DFT results

[PBE] HfTiNi2Sn2 [Pmn21], +4.5% biaxial strain in the (100) plane: E(ε) − E(0) = 48.99 meV atom⁻¹, half-trace of the in-plane stress tensor (compression negative) = 8.748 GPa
[LAK] ZrN [P6₃/mmc, no. 194], initial space group P63/mmc: near-Fermi-level density of states (DOS, window half-width ≈ 0.2 eV) = 0.272 states/eV per atom, energy relative to the rock-salt phase = 39.32 meV atom⁻¹
[PBEsol] CuLaScO₄ [I4mm, no. 107]: E_f = -2.48 eV per atom
[PBE+D3(BJ)] V₂W₂Se₇Te [P3m1, no. 156], lattice fixed to that of Ta₂W₂Se₇Te: magnetic moment = 0.15 μB/atom
[r2SCAN] Mg₃PAs [Pmm2, no. 25]: cell volume per atom = 22.8 Å³/atom
[PBEsol] Mg₂CdGe₃O₆ [Cm, no. 8], pressure: 3 GPa: cell volume per atom = 13.0 Å³/atom
[PBE] Tl₂Pb₂CrO₆ [I4/mmm, no. 139]: magnetic moment = 0.12 μB/atom
[PET-OMat-S (machine-learned potential)] Mn₂Fe₂N [Cmmm, no. 65]: lowest optical phonon frequency at Γ (imaginary shown as negative) = 75.27 cm^-1
[PBEsol] Cu2SiO4 [I41/amd], -0.75% uniaxial strain along [001] (remark: doubtful): near-Fermi-level density of states (DOS, window half-width ≈ 0.4 eV) = 0.273 states/eV per atom, axial stress under uniaxial loading (tensile positive) = -0.383 GPa
[PBE] AgIrCo₂ [P4/mmm, no. 123]: near-Fermi-level density of states (DOS, window half-width ≈ 0.2 eV) = 1.111 states/eV per atom, mean Fermi velocity ⟨vF⟩ = 3.401 10⁵ m/s, spin polarization near the Fermi level = -51.13 %, largest on-site spin moment = 1.832 μ_B
[optB88-vdW] HfSnP₂I₂ [Pm, no. 6], under biaxial strain of -3% in the (100) plane, other dimensions fixed: near-Fermi-level density of states (DOS, window half-width ≈ 0.2 eV) = 0.358 states/eV per atom, E(ε) − E(0) = 13.97 meV atom⁻¹, half-trace of the in-plane stress tensor (compression negative) = -2.598 GPa
[HSE06@PBE] Al6PAs3Sb2 [P3m1], at 6 GPa: calculated band gap Eg = 1.12 eV